Computed values

At the optB88-vdW//rev-vdW-DF2 level, SiCl2 adsorbed on Si-terminated tetragonal MoSi2(112) precovered with 3.2 CH per nm² (1.24 nm² surface supercell) (remark: the same calculation in rev-vdW-DF2 missed its lab check on clean surfaces; the surface itself rearranges) shows an E_ads (negative if bound) of -2.44 eV and a shift in adsorption energy vs. the clean surface (positive if weaker) of -0.33 eV.